Within GGA-PBE, a free-standing 2D crystal of Bi2SSeTe (-1.5% equibiaxial in-plane strain) is found to have a calculated band gap of 1.38 eV.

Nb4VC5 (R-3m) (+2% biaxial strain parallel to (11-20)) was studied in RPBE, where its density of states N(E) averaged over approximately EF ± 0.2 eV equals 0.432 states/eV per atom.

CoNi3Ge4 (R3) was studied in BLYP, where its cell volume per atom equals 14.6 Å³ per atom.

Within GGA-PBEsol, LaBiScAlO6 (P4/n) (remark: doubtful) is found to have a directionally averaged hole effective mass (harmonic mean) of 1.206 m0.

CrMn2ScN (P4/mmm) was studied in LDA, where its density of states N(E) averaged over approximately EF ± 0.2 eV equals 1.066 states/eV per atom, its DOS spin polarization near EF equals -3.35 % and its maximum spin magnetic moment on a single atom equals 0.984 μB.

Within GFN1-xTB (tight binding), Ti3CN2 (P-3m1) is found to have a bulk elastic modulus of 245 GPa.

InGa3Se4 (P3m1) was studied in PBE+D3, where its average electron effective mass equals 0.09 m0.

Within PBE+D3(BJ), Li2InSb (P4/mmm) (+2.4% biaxial strain in the (001) plane) (remark: doubtful) is found to have an avg. Fermi velocity vF of 9.045 10⁵ m/s.

Within GGA-PBEsol, K2TaNbO6 (P4/mmm) (+4.5% uniaxial strain along [100]) (remark: without LO-TO splitting) is found to have a maximum zone-center phonon frequency (no LO-TO splitting) of 850 cm^-1.

Al6N5Sb (Cm) was studied in LAK (remark: doubtful: it includes the strain energy of another functional's geometry), where its E_form equals -0.87 eV/atom.

Ta6NbC7 (R-3m) (at p = 3 GPa) was studied in r²SCAN, where its a-axis length equals 3.152 Å, its c lattice constant equals 54.03 Å, its theoretical density equals 13.53 g/cc, its average nearest-neighbor distance equals 2.225 Å, its minimum first-shell distance around C equals 2.215 Å and its longest center-to-vertex distance in the C coordination polyhedron equals 2.240 Å.

ScAl5N6 (C2/m) (+2% uniaxial deformation along [010]) was studied in GGA-PBEsol, where its average electron effective mass equals 0.48 m0.

Within GGA-PBE, VTiSi4 (F222) is found to have a calculated band gap of 0.00 eV.

MgSiO3 (C2/m) (+0.75% uniaxial deformation along [010]) was studied in SevenNet-0 (machine-learned potential), where its strain energy equals 0.513 meV per atom and its tension-positive uniaxial stress equals 2.107 GPa.

InAlO3 (R32) was studied in HSE06@PBE, where its calculated minimum direct band gap equals 4.732 eV.

Within GGA-PBEsol, HfTi2VSi4 (Pmm2) is found to have an E_form of -0.51 eV/atom.